{"formula": "In3B2As4Sb", "sg": "P1", "case": "S substituting for As (site 2 of 4), 1 in 16", "xc": "DFT-r2SCAN", "substitution energy E_sub [eV]": -0.30}
{"formula": "Ni2Se3", "sg": "R-3c", "xc": "DFT-PBEsol", "average DOS within approximately ±0.4 eV of the Fermi level [states/eV per atom]": 0.586}
{"formula": "ZrTa3Nb4", "sg": "P4/mmm", "case": "Hf substituting for Zr, 1 in 4", "xc": "DFT-HSE06", "average DOS within approximately ±0.4 eV of the Fermi level [states/eV per atom]": 1.230}
{"formula": "Ba2Pd6GeAs", "sg": "R-3m", "xc": "SevenNet-0 (machine-learned potential)", "cell volume per atom [Å^3/atom]": 22.5}
{"formula": "Cd5S3Te2", "sg": "R3m", "case": "(11-20) surface, 6.4 Å film", "xc": "optPBE-vdW", "valence band maximum below the vacuum level [eV]": 5.71}
{"formula": "(100) ZnCo2Sc2 surface", "sg": "Immm", "case": "d_slab = 5.9 Å", "xc": "DFT-HSE06", "average DOS within approximately ±0.2 eV of the Fermi level [states/eV per atom]": 0.574}
{"formula": "(100) LiRbO surface", "sg": "Pnma", "case": "d_slab = 9.7 Å", "xc": "WC", "remark": "doubtful: it includes the strain energy of another functional's geometry", "surface energy per unit area [J/m^2]": 0.52}
{"formula": "Ti2Pd3", "sg": "Cmcm", "case": "(110) surface, 13.3 Å film", "xc": "DFT-HSE06", "calculated energy band gap [eV]": 0.00}
{"formula": "TiHf2Zr3Ge2P", "sg": "Amm2", "xc": "mBEEF", "formation energy from the elements [eV atom⁻¹]": -0.91}
{"formula": "MgTiNb2O8", "sg": "C2", "case": "neutral Nb vacancy (4-fold site), 24-atom cell, from the pure elements", "xc": "DFT-r2SCAN", "E_f [eV]": 16.38}
{"formula": "Sc2Ba2O5", "sg": "P4/mmm", "case": "substitutional titanium on the scandium site (TiSc), site fraction 1/8", "xc": "DFT-PBEsol", "calculated max. energy gap near EF [eV]": 1.317, "calculated occupied-unoccupied gap [eV]": 0.000}
{"formula": "Ga3Ba2Si", "sg": "P-6m2", "case": "substitutional antimony on the silicon site (SbSi), site fraction 1/4", "xc": "optB88-vdW", "average DOS within approximately ±0.4 eV of the Fermi level [states/eV per atom]": 0.509}
{"formula": "CrHfN", "sg": "P4/nmm", "case": "substitutional manganese on the chromium site (MnCr), site fraction 1/8", "xc": "DFT-PBEsol", "substitution energy E_sub [eV]": -0.05}
{"formula": "(001) CuAuSeS3 surface", "sg": "P21/m", "case": "d_slab = 22.9 Å", "xc": "MS0", "valence band maximum below the vacuum level [eV]": 5.22}
{"formula": "(010) Ni2TiNa2S4 surface", "sg": "C2/m", "case": "d_slab = 5.2 Å", "xc": "DFT-PBEsol", "magnetic moment [Bohr magnetons per atom]": 0.25}
{"formula": "BaPt4In", "sg": "F-43m", "case": "neutral In-on-Ba antisite, 24-atom cell, from the pure elements", "xc": "MACE-MPA-0 (machine-learned potential)", "E_f [eV]": 1.65}